Computed values

| Formula | Symmetry | Case | Method | Remark | Theoretical band gap [eV] | observed |
|---|---|---|---|---|---|---|
| perovskite KTaO₃ | - | - | PBEsol0 | - | 4.22 | band gap = 3.5 eV (perovskite) |
| InAlBP₃ | Cm | cell parameters taken from InAlBAs₃ | evGW0@r2SCAN | - | 1.53 | - |
| InWN₃ | R3c | - | DD-r2SCANH | - | 2.45 | - |
| Sn2Pt2S3Se5 | Pm | - | HISS+SOC | - | 1.09 | - |
| LaYO₃ | P3̄m1 | pressurized to 5 GPa | GW (G0W0@r2SCAN) | - | 5.47 | - |
| CdSnZn₂Te₄ | C2/m | biaxially strained by +3% in the (010) plane | HISS | - | 0.00 | - |
| cinnabar (HgS) | P3221 | - | HSE06+D3(BJ) | - | 2.27 | band gap = 2.0 eV (α (cinnabar, hexagonal)) |
| Hf₂SnPtTe₈ | P3m1 | - | DFT (LDA) | - | 0.00 | - |
| BaPd4O8 | R-3m | on the lattice of BaNi4O8 | AM05+U | doubtful: a missing or small moment may come from starting with too little spin, or none | 0.00 | - |
| W₃Ru | Immm | cell parameters taken from V₃Ru | DFT (LDA) | - | 0.00 | - |
| Ba₄PI₅ | C2/m | - | r2SCAN0 | - | 3.32 | - |
| WNi₆Zn | P4/mmm | biaxially strained by -1% in the (001) plane | DFT-HSE06 | - | 0.00 | - |
| Tl₃BiTe₄ | I4/mmm | - | HSEsol | - | 0.00 | - |
| HfPtPdAu | I4̄m2 | cell parameters taken from HfPtPdCu | DFT-HSE06 | - | 0.00 | - |
| GaPOS3 | P1 | - | TASK | - | 4.03 | - |
| Sr2SSe | P4/mmm | -0.75% biaxial strain in the (110) plane | RS-DDH | - | 3.58 | - |
| 2H-SnS₂ | - | biaxially strained by -1.5% in the (0001) plane | DD-r2SCANH | - | 2.56 | unstrained SnS2 (CdI2 type, P-3m1): band gap = 2.21 eV (indirect, optical absorption) |
| SrTiF₆ | Fm3̄m | cell parameters taken from SrGeF₆ | DFT-HSE06 | - | 7.30 | - |
| Y₂BiO₂ | I4/mmm | uniaxial [100] strain of +4.5% | DFT-PBEsol | - | 0.00 | unstrained Y2BiO2 (I4/mmm): band gap = 0 eV (a metal, no gap) |
| MnAu₄ | I4/m | - | DFT-PBEsol | - | 0.00 | - |
| SnSTe | P63mc | +2% uniaxial strain along [1-100], other dimensions held | HSE06+D3(BJ) | - | 0.00 | - |
| NiAs-type BaO | P6₃/mmc | - | DFT-HSE06 | - | 3.84 | BaO (rocksalt, Fm-3m): band gap = 4.0 eV |
| wurtzite CdSe | - | biaxially strained by +0.8% in the (112̄0) plane | DFT-HSE06 | - | 1.49 | unstrained CdSe (α, P63mc): band gap = 1.74 eV (298 K) |
| AuAlSe₂ | I4̄2d | cell parameters taken from AgAlSe₂ | evGW@r2SCAN | - | 1.20 | - |
| Al₄GeAs₂Se | I4̄2m | - | GW (G0W0@HSE06) | - | 2.15 | - |
| KLiS | P4/nmm | - | DFT-PBEsol | - | 3.14 | - |
| Bi₂S₂Te | I4/mmm | - | DFT-HSE06 | - | 0.00 | - |
| CaTlSbBr2Cl4 | C2 | -1.5% uniaxial strain along [001] | revTPSS | - | 3.05 | - |
| Hf5TiS6 | P-62m | - | mBEEF | - | 0.00 | - |
| kesterite Ag₂ZnSiS₄ | - | uniaxial [110] strain of +1.6% | DFT-HSE06 | - | 2.77 | unstrained Ag2ZnSiS4 (Pc): optical gap = 3.28 eV |
| CS₁₄ | R3̄m | pressurized to 6 GPa | RS-DDH | - | 3.30 | - |
| Cs₄BeBi₂ | R3̄m | - | DFT-HSE06 | - | 1.13 | - |